Fe5Ni7(1 0 0) in C2/m, no. 12, 5.3 Å thick layer by DFT-PBEsol → net magnetic moment μ 1.61 Bohr magnetons per atom
Ru2Co5, (0001) film, ~14 Å thick ({111} of the parent cubic lattice) by HISS → net magnetic moment μ 1.64 Bohr magnetons per atom
W2MoVO8, (010) film, ~10 Å thick, indexed on the ordered crystal's axes by DFT-r2SCAN (remark: doubtful) → net magnetic moment μ 0.02 Bohr magnetons per atom
ZrCoPt2(1 0 0) in I4/mmm, no. 139, 7.8 Å thick layer by AM05 → net magnetic moment μ 0.32 Bohr magnetons per atom
GdLa2O3, (10-10) film, ca. 9 Å thick, in the ordered crystal's own setting, outermost La sites occupied by Y by DFT-r2SCAN → net magnetic moment μ 1.24 Bohr magnetons per atom
GdSI in Pmmn, sheet, 2 layers by rVV10+SOC → net magnetic moment μ 2.32 Bohr magnetons per atom
Ta2MoCo9 in P-3m1, (0001) surface, 6.2 Å film by r2SCAN+rVV10 → net magnetic moment μ 0.74 Bohr magnetons per atom
orthorhombic GdVO3 by DFT-PBEsol (remark: not the ground state) → net magnetic moment μ 1.78 Bohr magnetons per atom
FeNiSe4 in P21/c, (010) surface, 11.6 Å film by DFT-r2SCAN (remark: doubtful) → net magnetic moment μ 0.18 Bohr magnetons per atom
Pt2Ni(0 0 1) in I4/mmm, no. 139, 5.5 Å thick layer by HSEsol (remark: doubtful: the cells may be in different spin or electronic states, so their differences needn't come from the stated change) → net magnetic moment μ 0.63 Bohr magnetons per atom
LaNbMnGe2 in I-4m2, no. 119 by DFT-r2SCAN → net magnetic moment μ 0.50 Bohr magnetons per atom
FrRbMnF6(1 1 0) in F-43m, no. 216, 12.5 Å thick layer by r2SCAN+rVV10 → net magnetic moment μ 0.33 Bohr magnetons per atom
MnFe2PdNi2, (110) film, thickness ~7 Å, Re replacing the outermost Mn atoms by DFT-PBEsol → net magnetic moment μ 1.20 Bohr magnetons per atom
cobalt metastannate in R-3, no. 148 by DFT-r2SCAN → net magnetic moment μ 0.60 Bohr magnetons per atom
Ru3Co3Ni2Al4 in P2/m, no. 10 by DFT-HSE06 → net magnetic moment μ 0.49 Bohr magnetons per atom
Co3Ag in P-6m2, (11-20) surface, 3.9 Å film by DFT-PBEsol → net magnetic moment μ 1.39 Bohr magnetons per atom